[r2SCAN] MgPtAl [P4/nmm, no. 129]: magnetic moment = 0.00 μ_B/atom